Simulation summary

Y$_{4}$InSeS$_{2}$ (I-4m2, #119) by HSE -> calculated E$_{gap}$ 0.00 eV
EuTiO$_{3}$Cl (C2/m, #12) by HSE (remark: doubtful) -> calculated E$_{gap}$ 3.16 eV